Si4GeSn3 [P2], +2.4% uniaxial strain along [001] by GGA-PBEsol → softest optical mode frequency at q = 0 (negative if unstable) 49.51 cm-1